Compound  Space group  System  Method  Remark  Result
Sr4AlNbO8  P21/c  La on Sr's site, site 4e at 0.21 0.22 0.55, in the growth that favours it most  r2SCAN with HSE06 band edges  further charges may be stable  defect formation energy at mid-gap -1.47 eV
strontium magnesium tetrafluoride (SrMgF4)  Cmc21, orthorhombic  self-trapped hole (STH)  DFT (r2SCAN)  -  self-trapping energy 2.20 eV; level position above the VBM 5.31 eV; distortion energy E_dist 3.11 eV
Ga1 In1 O3  R-3, rhombohedral  -  DFT (r2SCAN)  -  ΔHf -1.93 eV atom⁻¹
alpha-gallia  -  gallium interstitial (Ga_i), Δμ at the growth limit of lowest defect ΔHf  r2SCAN with HSE06 band edges  further charges may be stable  charge-state +3 formation energy (EF at the VB maximum) -6.45 eV
Sc6IrO12  R-3  (11-20) surface, ending in Sc over O  DFT (r2SCAN)  -  surface energy 1.40 J/m²
Mg2 O1 Se1(010) surface  Pmmn, orthorhombic  terminated by Mg2 O1 Se1 over Mg2 O1 Se1, from the bulk band edges  DFT (r2SCAN)  -  E_vac − E_VBM 4.77 eV
Cd2 Hg1 Se1 Te2  Cmc21, orthorhombic  substitutional chromium impurity at the cadmium site (Cr_Cd)  r2SCAN+rVV10 with HSE06 band edges  -  number of unpaired electrons (q = +1) 3; number of unpaired electrons (q = 0) 4
Si2ON2  Cmc21  Mg on Si's site  r2SCAN with HSE06 band edges  -  zero-phonon line (ZPL) for electron capture at q = -1 4.09 eV; lattice relaxation energy for electron capture by the -1 charge state 1.03 eV; mean phonon energy of the q → q − 1 electron-capture transition with q = -1 96 meV; lower bound on the Huang–Rhys factor S for electron capture in charge state -1 10.8; classical ΔEb for nonradiative electron capture at charge -1 2.26 eV; luminescence band maximum for radiative capture of an electron by the defect with charge -1 3.06 eV